Calculated properties

r2SCAN meta-GGA predicts that Ca9Sn3O2 (calcium tin oxide) in P-3m1 has an atomic volume of 24.9 Å3/atom. r2SCAN meta-GGA gives V5P3N in P63/mcm an atomic volume of 11.4 Å3/atom. GGA-PBEsol gives HfZr2TiReOs3 in P4mm an atomic volume of 16.4 Å3/atom. r2SCANh predicts that ZnPCl in P63/mmc has an atomic volume of 21.3 Å3/atom.